First-principles data

* Zr4FeIr3 (space group I4/mmm): SevenNet-0 (machine-learned potential) elastic tensor component C11 171.0 GPa, elastic tensor component C12 121.3 GPa, elastic tensor component C13 155.7 GPa, elastic tensor component C33 173.6 GPa, elastic tensor component C44 20.56 GPa